compound & system & theory & remark & screening function at an interatomic distance of 0.25 Å & screening function at an interatomic distance of 0.3 Å & screening function at an interatomic distance of 0.35 Å & screening function at an interatomic distance of 0.4 Å & screening function at an interatomic distance of 0.45 Å & screening function at an interatomic distance of 0.5 Å \\
\hline
Co–Cu pair (neutral atoms, isolated) & Φ = V/VC, with VC the bare-nucleus Coulomb repulsion, lowest electronic state found & scalar-relativistic r2SCAN & not checked against measurements & 0.184 & 0.143 & 0.114 & 0.0897 & 0.0689 & 0.0535 \\